Calculated properties

At the HSE06 hybrid DFT level, Al3InP3As (space group P3m1) shows a θ_D from the mean sound velocity of 424.4 K.

According to HSE06 hybrid DFT, AlCr2VB4 (space group Pmmm) has a θ_D from the mean sound velocity of 1021 K.

According to SG4, Ag2Ba (space group P6/mmm) has a θ_D from the mean sound velocity of 169.7 K.

According to DFT (PBEsol), trirutile zinc tantalate has a θ_D from the mean sound velocity of 468.7 K.

At the r2SCAN meta-GGA level, Mg5Ag6In (space group Immm) shows a θ_D from the mean sound velocity of 256.2 K.

According to r2SCAN meta-GGA, La2Mg (space group I4/mmm) has a θ_D from the mean sound velocity of 186.9 K.

In experiments on Ti (hcp, P63/mmc), the Debye temperature is 420 K (determined near 4 K). At the r2SCAN meta-GGA level, ω-titanium shows a θ_D from the mean sound velocity of 500.3 K.

According to SevenNet-0 (machine-learned potential), PuS (space group P63/mmc) (started as NiAs type) (remark: doubtful: it relaxed to a cell whose proportions differ from the given one's by over 8%) has a θ_D from the mean sound velocity of 194.7 K.

According to WC, AgRb5As2 (space group R-3m) has a θ_D from the mean sound velocity of 139.2 K.

According to r2SCAN meta-GGA, Mg3ZnSTe3 (space group R3m) has a θ_D from the mean sound velocity of 226.6 K.

According to HSE06 hybrid DFT, AlIrBa2 (space group R3m) has a θ_D from the mean sound velocity of 96.10 K.

According to DFT (PBEsol), Ni3Co3WTa (space group Amm2) has a θ_D from the mean sound velocity of 460.4 K.

At the DFT (PBEsol) level, LiKTeBr4Cl2 (space group C2) shows a θ_D from the mean sound velocity of 130.6 K.

According to DFT (PBEsol), Zn2STe (space group I-42d) has a θ_D from the mean sound velocity of 274.3 K.

According to r2SCAN meta-GGA, Ni2FeSb (space group Fm-3m) (remark: not the ground state) has a θ_D from the mean sound velocity of 295.6 K.

According to DFT-LDA, IrKS2 (space group P-3m1) has a θ_D from the mean sound velocity of 327.7 K.

According to MACE-MPA-0 (machine-learned potential), Al4GaAs4Sb (space group Imm2) has a θ_D from the mean sound velocity of 320.0 K.

According to r2SCAN meta-GGA, AlCdAsTe (space group R3m) has a θ_D from the mean sound velocity of 246.9 K.

At the DFT (PBEsol) level, MoNbN2 (space group P-6m2) shows a θ_D from the mean sound velocity of 729.2 K.

At the DFT (PBEsol) level, Mo2W6V3 (space group C2/m) shows a θ_D from the mean sound velocity of 397.1 K.

According to r2SCAN meta-GGA, PtWGe (space group Pnma) has a θ_D from the mean sound velocity of 280.7 K.

At the r2SCAN meta-GGA level, Tl2MnSnTe4 (space group I-42m) shows a θ_D from the mean sound velocity of 139.6 K.

According to DFT (PBEsol), LiO2Cl (space group Cmcm) has a θ_D from the mean sound velocity of 345.0 K.

Measurements on unstrained MoC (phase not stated) find a Debye temperature of 620 K. According to DFT (PBEsol), MoC (molybdenum monocarbide) (space group P6_3/mmc) (on the lattice of MoN) has a θ_D from the mean sound velocity of 814.2 K.

According to DFT (PBEsol), LiCd2GaS4 (space group I-4) has a θ_D from the mean sound velocity of 264.4 K.

According to r2SCAN meta-GGA, HfIr (space group P4/mmm) has a θ_D from the mean sound velocity of 260.5 K.

According to DFT (PBEsol), AgLaCa (space group I4mm) has a θ_D from the mean sound velocity of 188.3 K.

According to HSE06 hybrid DFT, ZnTaNi2 (space group P4/mmm) has a θ_D from the mean sound velocity of 351.7 K.

According to PET-MAD-S 1.6 (machine-learned potential), Cs3H2F (space group I4/mmm) has a θ_D from the mean sound velocity of 157.0 K.

At the r2SCAN meta-GGA level, Ag7Rh (space group Fm-3m) shows a θ_D from the mean sound velocity of 229.3 K.

At the HSE06 hybrid DFT level, Cd3Be2STe4 (space group Cm) shows a θ_D from the mean sound velocity of 225.7 K.

According to DFT (PBEsol), Sn2TeO5 (space group P-42_1c) has a θ_D from the mean sound velocity of 218.1 K.